Crystal	Case	Theory	Remark	ΔΔE_TS (covered − clean, each vs. gas phase) [eV]
splitting of surface-bound Si₂H₆ into adsorbed SiH₃SiH₂ and one hydrogen adatom on the silicon-terminated (101̄2) face of TaSi₂ precovered with 15.7 fluorine atoms per square nanometer	surface cell area 1.53 nm²	rev-vdW-DF2	this method missed its lab check on clean surfaces' barriers; the layer has a lower arrangement that the search missed; the surface itself rearranges; counts from the reactant's rearranged layer; the search may have missed a lower arrangement of the layer; may include a further rebuilding of the surface; it binds differently on the clean surface; the clean surface's value is doubtful	1.64
bond-breaking step CF₃CHO* → CF₃CO* + H* on nitrogen-precovered iridium (111), 3.9 N nm⁻²	surface cell area 1.03 nm²	RPBE//rev-vdW-DF2	the clean surface's value is doubtful	0.42